DFT results

crystal & space group & theory & remark & formation energy from the elements [eV per atom] \\
\hline
TaLuN$_2$O & Fmm2 & DFT-LDA & - & -2.17 \\
Al$_2$Fe$_2$La$_2$C & C2/m & DFT-LDA & - & -0.26 \\
BaY & P-6m2 & r2SCAN meta-GGA & - & 0.31 \\
Ag$_3$Pd & Pm-3m & HSE06 hybrid DFT & doubtful: it includes the strain energy of another functional's geometry & -0.11 \\
ordered In$_{0.5}$Ga$_{0.5}$P & Cm & r2SCAN meta-GGA & - & -0.41 \\
Co2Ge2Si & P-3m1 & WC & - & -0.28 \\
CoIrW$_2$ & Pmmm & DFT (PBEsol) & - & -0.12 \\
CrTiNa$_2$Se$_4$ & P2/m & HSE06 hybrid DFT & - & -1.24 \\
ScNaAs$_2$O$_7$ & C2 & DFT (PBEsol) & - & -1.99 \\
AgZnGaAl2 & I4mm & DFT-LDA & doubtful: it includes the strain energy of another functional's geometry & 0.12 \\
SnBeGe$_2$P$_4$ & I-4 & MS0 & - & 0.05 \\
Ta$_2$YLaO$_8$ & P2 & r²SCAN+rVV10 & - & -3.58 \\